Calculated properties

1. KZrS2 in R-3m: r²SCAN shear modulus 39 GPa, Young's modulus 96 GPa
2. CoI₁₂Tb₇ in R3̄: r²SCAN bulk modulus 18 GPa
3. AlCeCo(001) surface in C2/m, without spin polarization: r²SCAN specific surface energy 1.30 J/m²
4. pseudowollastonite-type strontium metasilicate, He interstitial: r²SCAN binding energy of a single interstitial He atom -0.20 eV, ΔV_rel(He_i) 1.8 Å^3, change in total magnetic moment of the cell on adding one He atom 0.00 μ_B
5. Al₂CaSi₂(101̄1) surface in P3̄m1: r²SCAN workfunction 3.65 eV
6. Hf2TcPt in Fm-3m: r²SCAN net spin moment 0.00 Bohr magnetons per atom
7. AlAsCuO₅ in P2₁/c: r²SCAN bulk modulus 73 GPa
8. GdLi₃S₃(0001) surface in P3̄1m: r²SCAN specific surface energy 0.32 J/m²